According to DFT-r2SCAN, a Sb substitutional on Ge (3-fold site) in trigonal SnGe$_2$SeTe$_2$ [P3m1] (site fraction 1/8) (remark: doubtful) has a substitution energy E$_{sub}$ of 0.7 eV.
According to DFT-r2SCAN, a Mn substitutional on W (next to 4 Mo and 4 W) in monoclinic WMo [C2/m] (site fraction 1/12) has a substitution energy E$_{sub}$ of 0.5 eV.
At the DFT-PBE level, an Al substitutional on Zn (site 1 of 2) in trigonal MgZnO$_2$ [P3m1] (site fraction 1/8) shows a substitution energy E$_{sub}$ of -2.4 eV.
At the DFT-PBE level, a Zn substitutional on Cu in trigonal Cu$_2$AlGaO$_4$ [P$\bar{3}$m1] (site fraction 1/8) shows a substitution energy E$_{sub}$ of 0.5 eV.
According to SevenNet-l3i5 (machine-learned potential), a Ge substitutional on B in tetragonal In$_2$BPAs$_2$ [I$\bar{4}$m2] (site fraction 1/5) has a substitution energy E$_{sub}$ of -1.5 eV.
At the r2SCAN+rVV10 level, a Si substitutional on Ge in rhombohedral Mg$_2$TiGeO$_6$ [R3] (site fraction 1/4) (remark: doubtful: it includes the strain energy of another functional's geometry) shows a substitution energy E$_{sub}$ of -2.9 eV.
At the DFT-PBEsol level, a Sn substitutional on Al (next to 8 Al, 3 Mo and 1 Ti) in monoclinic TiMoAl$_6$ [C2/m] (site fraction 1/18) shows a substitution energy E$_{sub}$ of 1.0 eV.
At the DFT-PBEsol level, a C substitutional on N in trigonal tantalum(III) nitride [P$\bar{3}$m1] (doped at 1 in 18, biaxially strained by -1.5% in the (0001) plane) shows a substitution energy E$_{sub}$ of 1.7 eV.
At the DFT-PBEsol level, an O substitutional on N in hexagonal ScTaN$_2$ [P6$_3$/mmc] (site fraction 1/16) shows a substitution energy E$_{sub}$ of -0.8 eV.
At the rev-vdW-DF2 level, a Ta substitutional on Hf (next to 6 Se) in hexagonal HfSeTe [P$\bar{6}$m2] (site fraction 1/8) shows a substitution energy E$_{sub}$ of 1.7 eV.
According to vdW-DF2, a Sn substitutional on Al (next to 6 Al and 8 Ru) in tetragonal Ru$_2$Cu$_3$Al$_5$ [P4/mmm] (site fraction 1/20) (remark: doubtful: it includes the strain energy of another functional's geometry) has a substitution energy E$_{sub}$ of 2.3 eV.
According to DFT-r2SCAN, a Zr substitutional on Y in trigonal MgYAg [P31m] (site fraction 1/9) has a substitution energy E$_{sub}$ of 1.0 eV.
At the MACE-MPA-0 (machine-learned potential) level, a Ga substitutional on Cd in rhombohedral CdSnF$_6$ [R$\bar{3}$] (site fraction 1/4) (remark: doubtful: it relaxed to a cell whose proportions differ from the given one's by over 8%) shows a substitution energy E$_{sub}$ of -1.1 eV.
According to DFT-PBEsol, an In substitutional on Sn in hexagonal AgCu$_2$Sn [P$\bar{6}$m2] (site fraction 1/8) has a substitution energy E$_{sub}$ of 0.1 eV.
At the DFT-PBEsol level, a Br substitutional on S (site 1 of 2) in monoclinic Cu$_2$In$_2$S$_3$Se [C2] (site fraction 1/12) shows a substitution energy E$_{sub}$ of 1.0 eV.
At the PET-MAD-S 1.6 (machine-learned potential) level, an As substitutional on Sb in rhombohedral Au$_5$Sb [R32] (site fraction 1/4) shows a substitution energy E$_{sub}$ of 0.3 eV.
According to PBE+D3(BJ), an As substitutional on S in trigonal Al$_4$Se$_3$S [P3m1] (site fraction 1/4) has a substitution energy E$_{sub}$ of 2.2 eV.
At the DFT-PBEsol level, a P substitutional on Sn in trigonal SnGe$_4$Si [P3m1] (site fraction 1/4) (remark: doubtful) shows a substitution energy E$_{sub}$ of 0.2 eV.
At the DFT (LDA) level, a Ge substitutional on Pb in rock-salt lead monoselenide (site fraction 1/16) (remark: doubtful: it includes the strain energy of another functional's geometry) shows a substitution energy E$_{sub}$ of 1.0 eV.
According to DFT (LDA), a Hf substitutional on Nb in AlB2-type niobium diboride [P6/mmm] (doped at 1 in 8, biaxially strained by +1.2% in the (0001) plane) (remark: doubtful: it includes the strain energy of another functional's geometry) has a substitution energy E$_{sub}$ of -1.0 eV.
According to PET-OMat-S (machine-learned potential), a Cr substitutional on vanadium in hexagonal Ti$_3$V$_2$Si$_3$ [P6$_3$/mcm] (site fraction 1/8) has a substitution energy E$_{sub}$ of 0.4 eV.
According to DFT-PBE, Si substituting for Sb (next to 1 Ga and 3 In) in InGa3AlSb5 [Cm] (1 in 15) (remark: doubtful) has a substitution energy E$_{sub}$ of 0.7 eV.
According to DFT-PBEsol, Ag substituting for Sc in Sc [Fm-3m] (1 in 27) has a substitution energy E$_{sub}$ of -0.1 eV.
At the DFT (LDA) level, Bi substituting for Te in SnPbTe2 [R-3m] (1 in 14) (remark: doubtful: it includes the strain energy of another functional's geometry) shows a substitution energy E$_{sub}$ of 1.1 eV.
At the DFT-PBEsol level, a Si substitutional on P in half-Heusler LiMgP (site fraction 1/16) shows a substitution energy E$_{sub}$ of 2.8 eV.
At the r2SCAN+rVV10 level, Cu substituting for Mg in Mg2Si [Fm-3m] (1 in 32) (remark: doubtful) shows a substitution energy E$_{sub}$ of 1.2 eV.
According to PET-OMat-S (machine-learned potential), a Sb substitutional on Ge (next to 4 Ge) in rhombohedral SnGe$_3$ [R3m] (+0.5% biaxial strain in the (0001) plane (cubic {111}), 1 in 21 substituted) has a substitution energy E$_{sub}$ of 0.4 eV.
According to DFT (LDA), a Hg substitutional on Ga in orthorhombic GaAl$_2$N$_3$ [Cmc2$_1$] (site fraction 1/4) (remark: doubtful: it includes the strain energy of another functional's geometry) has a substitution energy E$_{sub}$ of 5.2 eV.
At the MACE-MPA-0 (machine-learned potential) level, an In substitutional on Zr (site 1 of 2) in orthorhombic Zr$_3$GeO$_8$ [Cmmm] (site fraction 1/12) shows a substitution energy E$_{sub}$ of 6.3 eV.
At the DFT-PBEsol level, a Li substitutional on Zn (site 2 of 5) in monoclinic MgZn$_5$S$_3$Te$_3$ [Pm] (site fraction 1/10) shows a substitution energy E$_{sub}$ of -0.3 eV.
At the MACE-MPA-0 (machine-learned potential) level, an Al substitutional on Si (site 2 of 3) in monoclinic silicon(IV) oxide [C2] (site fraction 1/8) shows a substitution energy E$_{sub}$ of 1.5 eV.
According to DFT-PBE, an In substitutional on Al (next to 5 Al and 6 Cu) in η2-AlCu [C2/m] (site fraction 1/15) has a substitution energy E$_{sub}$ of 0.6 eV.